Computed values

Rb2AuBr (space group Cmcm) | PBEsol | bulk modulus B0 13 GPa